Ta₃Co₂ (space group #139) by vdW-DF3-opt1 -> density of states within about 0.2 eV of the Fermi level 1.143 states/eV per atom
MoRu₄Al₃ (space group #123) by LAK -> density of states within about 0.2 eV of the Fermi level 0.336 states/eV per atom
Sc₂Pd₃Ag (space group #99), (001) biaxial strain, ε = +2% by HSE -> density of states within about 0.2 eV of the Fermi level 0.382 states/eV per atom
CoPd₄Zn (space group #123), under an applied pressure of 6 GPa by HSE -> density of states within about 0.2 eV of the Fermi level 0.283 states/eV per atom, spin polarisation near the Fermi level -27.81 %, largest spin moment on one atom 2.445 μB